DFT results

Ba<sub>2</sub>AuSb (Fm-3m, cubic) was studied in r2SCAN+rVV10, where its mean atomic volume equals 35 Å3/atom.